First-principles data

Q: What does PBEsol give for rubidium lithium zirconium fluoride (RbLiZrF6) (P312, trigonal)?
A: The isotropic shear modulus μ (Hill approximation) is 11.11 GPa, the VRH Young's modulus is 28.96 GPa, the C11 is 45.30 GPa, the C12 is 20.48 GPa and the C13 is 14.92 GPa.